At the PBEsol level, orthorhombic RuCo2NiSi8 [Cmmm, #65] (P = 7.5 GPa) shows a cell volume per atom of 12.7 Å³/atom.